Simulation summary

| Crystal | Case | Method | Remark | Isotropic hyperfine interaction constant of the ¹⁷O nucleus [MHz] | Principal ¹⁷O HFCC (smallest in magnitude) [MHz] | ¹⁷O hyperfine principal value (intermediate in magnitude) [MHz] | Largest-magnitude principal component of the oxygen-17 hyperfine interaction [MHz] |
|---|---|---|---|---|---|---|---|
| InGaZnO4 (amorphous, quench rate = 3 K/ps) | O atom (neighbours Ga at 1.85 Å (which has 4 O), In at 2.13 Å (6 O), In at 2.25 Å (5 O); 2.73 Å from the defect) at an O vacancy (charge +1; the missing O was bonded to 3 In; nearest metals In at 1.8 Å, In at 2.3 Å, In at 2.4 Å, Ga at 2.9 Å and Ga at 3.5 Å) | HSE06 on r2SCAN geometries | not checked against measurements; a learned potential made the glass; it may ionize in a larger cell; this form is never the stable one in HSE06 | -82.0 | -72.0 | -72.0 | -102 |